Calculated properties

At the r2SCAN meta-GGA level, Y3MnInS7 [P63] shows a phonon contribution to the Helmholtz free energy (T = 50 K) of 35 meV per atom, a phonon contribution to the Helmholtz free energy (T = 100 K) of 32 meV per atom, a phonon contribution to the Helmholtz free energy (T = 200 K) of 14 meV per atom, a phonon contribution to the Helmholtz free energy (T = 298 K) of -13 meV per atom, a phonon contribution to the Helmholtz free energy (T = 600 K) of -140 meV per atom and a phonon contribution to the Helmholtz free energy (T = 1000 K) of -367 meV per atom.
According to r2SCAN meta-GGA, beta-CdP2 has an αe of 0.327, an electron polaron stabilization energy of 8.1 meV, an electron polaron effective mass of 0.53 m_e, an αh of 0.430, a hole-polaron binding energy Eb of 11 meV and a hole effective mass including the polaron correction of 0.93 m_e.
According to r2SCAN+rVV10, monoclinic PSe [P2_1/c] (T = 300 K) has a size of cubic forces relative to harmonic forces in per cent for classical thermal motion of 15, a % of heat-carrying phonon scattering from 4ph processes of 15 and a 100 × κC/(κP + κC) of 14.
According to HSE06 + SOC, monoclinic YAgSn2Se4 [P2/m] has a 600 K thermoelectric power (TEP) without doping of 16 μV/K and a 900 K thermoelectric power (TEP) without doping of 54 μV/K.
According to r2SCAN meta-GGA, monoclinic HoP5 [P2_1/m] has a single-axis rms displacement u_rms (Ho, 0 K) of 0.034 angstrom and a single-axis rms displacement u_rms (P, 0 K) of 0.049 angstrom.
At the r2SCAN + SOC level, free carriers (electrons) in anticotunnite Na2S shows a 600 K Seebeck coefficient when doped to 1e+18 carriers per cubic centimeter of -423 μV/K, a 600 K Seebeck coefficient when doped to 1e+19 carriers per cubic centimeter of -231 μV/K and a 600 K Seebeck coefficient when doped to 1e+20 carriers per cubic centimeter of -81 μV/K.
At the r2SCAN meta-GGA level, hexagonal Ho3Rh9Sn3Si2 [P-62m] shows a Drude plasma energy of 2.4 eV, a square root of the mean-square Fermi velocity of 0.45 ×10⁶ m/s, a N_↑(EF) + N_↓(EF) of 0.18 per eV per atom, a λ of 0.20, an electron-phonon coupling parameter for transport of 0.23 and a phonon energy ħω where cumulative λtr(ω) reaches λtr/2 of 10 meV.
At the r2SCAN meta-GGA level, cubic Sr4Bi6O19 [I23] shows a max. longitudinal piezo coefficient e of 0.46 C m⁻², a highest longitudinal piezoelectric charge constant d of 12.0 pC/N, a largest shear component of the piezoelectric strain tensor of 20.7 pC/N, a magnitude of the hydrostatic piezoelectric strain constant of 0.0 pC/N, a maximum longitudinal piezoelectric voltage coefficient of 90.4 mV m/N and a square of the maximum thickness-mode electromechanical coupling factor of 2.1 %.